Within LDA (VWN), BSb (boron antimonide) (F-43m, #216) is found to have an electron effective mass of 0.32 mₑ. Within GGA-PBE, MgZn2O3 (P3m1) is found to have an electron effective mass of 0.21 mₑ.